interstitial H near the GeO2/Ge(001) interface (0.1 Å into the Ge from interface 2, bonded to 1 O at charge +1, bonded to 1 O at charge -1) was studied in r²SCAN (remark: one site in one model; one charge is only metastable; the H stays a proton, with its electrons on the stack's own atoms; the same calculation in HSE06 missed its lab check), where its +1/0 CTL with respect to the VBM of Ge equals 0.65 eV, its +1/-1 CTL with respect to the VBM of Ge equals 0.31 eV and its 0/-1 CTL with respect to the VBM of Ge equals -0.04 eV.